HSE12s+SOC predicts that orthorhombic CH4N2S [P21212] has an average electron effective mass of 1.15 m₀. r²SCAN gives ZrIr7 [Fm-3m] a density of states N(E) averaged over approximately EF ± 0.2 eV of 0.700 states/eV per atom.